First-principles data

We ran transition-state theory on optB88-vdW//r²SCAN+rVV10 (no better than guessing on published processes) on the initial uptake of HfCl4 after the inhibitor bis(dimethylamino)dimethylsilane (100 Pa; a layer with a one-molecule gap in each cell wherever it stays) on disordered RuO2 layer on Ru(0001), with 3.8 OH per nm² (a model of ruthenium's native oxide) versus amorphous SiO2 with 4.1 OH per nm² (precursor at 10 Pa) (remark: r2SCAN+rVV10 missed its lab check on sticking probabilities; first steps on ideal surfaces, not a film's selectivity; one patch of a glass that a learned potential made; the slab has a lower form; this approach missed its lab check on selectivity; uptake on SiO2 may be too high; uptake on oxidised Ru is rough) and found that its log10 of the uptake rate on oxidised Ru over that on SiO2 (150 °C) is 0.1, its log10 of the uptake rate on oxidised Ru over that on SiO2 (250 °C) is 0.5 and its log10 of the uptake rate on oxidised Ru over that on SiO2 (350 °C) is 1.0.